Simulation summary

Crystal & Symmetry & Case & Method & Elastic stiffness coefficient c33 [GPa] & Elastic stiffness coefficient c44 [GPa] & Poisson's ratio (Hill) & Polycrystalline longitudinal elastic wave velocity vl [km s⁻¹] & S-wave velocity of the polycrystalline material [km s⁻¹] & Debye temperature from elastic wave velocities [K] \\
\hline
Lu5Ru4In & P4/mmm & on the lattice of Sc5Ru4In & DFT-PBEsol & 223.8 & 77.37 & 0.333 & 4.485 & 2.247 & 291.4 \\
Ir5Sn2 & P4/mmm, tetragonal & - & DFT-r2SCAN & 228.6 & 92.01 & 0.351 & 4.245 & 2.033 & 264.5 \\